detailed balance with unit sticking on rev-vdW-DF2 gives Hacac adsorbed on Al/Cu-terminated η2-CuAl(001) (axes b < c < a) (Hacac: acetylacetone (enol)) (remark: this method missed its lab check on binding energies) a log10 of the desorption rate constant in s⁻¹ (200 °C) of -5.5, a log10 of the desorption rate constant in s⁻¹ (300 °C) of -1.1 and a log10 of the desorption rate constant in s⁻¹ (400 °C) of 1.9.
detailed balance with unit sticking on rev-vdW-DF2 gives SiH<sub>3</sub>N(CH<sub>3</sub>)<sub>2</sub> adsorbed on the Co/Si-terminated CoSi<sub>2</sub>(110) surface (remark: this method missed its lab check on binding energies; an adsorbed state has a lower form, perhaps behind a barrier) a log10 of the desorption rate constant in s⁻¹ (200 °C) of 9.0, a log10 of the desorption rate constant in s⁻¹ (300 °C) of 10.5 and a log10 of the desorption rate constant in s⁻¹ (400 °C) of 11.5.